* amorphous CaMgSi2O6, reaction Ca-O + NH3 → Ca-NH2 + H-O of one molecule with one Ca-O bond, at one 2.36 Å bond picked as typical, with the attacked Ca bonded to 6 O, and the leaving O to 1 Si, 1 Mg and 1 Ca at angles of 104° and 129° to the bond, at the transition state: r²SCAN+rVV10 (remark: a learned potential made the glass; other bonds change too; the attacked bond doesn't fully break) Bader charge on the attacked Ca atom 1.62 e, atoms-in-molecules (AIM) net charge of the leaving oxygen -1.54 e, Bader charge on the N atom of the molecule -1.57 e, Bader charge on the transferred H atom 0.64 e